DFT results

* erniggliite (SnTl2As2S6): GGA-PBE formation energy -0.3 eV per atom
* MnCrTi2O6 (P1): r2SCAN+U formation energy -2.8 eV per atom
* tetragonal Cr2SrBaO4 (#123): r²SCAN formation energy -2.5 eV per atom
* rhombohedral Cr3CdO6 (#146): r²SCAN formation energy -2.1 eV per atom
* orthorhombic AuCsTe (#62): HSEsol formation energy -0.7 eV per atom
* monoclinic dysprosium borate (#15): r2SCAN+rVV10 formation energy -3.5 eV per atom
* LiFeH2 (R-3m): r²SCAN formation energy 0.2 eV per atom
* tetragonal AcRa4SbPo4 (#87): r2SCAN+rVV10 formation energy -1.6 eV per atom
* monoclinic Cr5TlTe2Se6 (#12): GGA-PBE formation energy -0.4 eV per atom
* trigonal Pa2SrBa3O9 (#164): r²SCAN formation energy -3.5 eV per atom
* monoclinic V2CrO7 (#5): r2SCAN+U formation energy -2.2 eV per atom
* tetragonal CoLi2F6 (#136): r2SCAN+U formation energy -2.5 eV per atom